Simulation summary

## monoclinic HfO2 (space group P21/c), C on O's site next to W on Hf's site, charge -2, spin 1, on the O site with 4 Hf at a mean 2.20 Å, about C1 symmetry, nucleus: Hf with 6 O at 2.08 to 2.27 Å and 1 C at 2.16 Å, 3.26 Å from the atom with the most spin
HSE06 results
remark: hardly checked against measurements for such a metal; the isotropic part lacks core polarization
¹⁷⁷Hf Fermi contact hyperfine interaction: 22.2 MHz
¹⁷⁷Hf dipolar HFC A_dip (A∥ = A_iso + 2A_dip): -0.57 MHz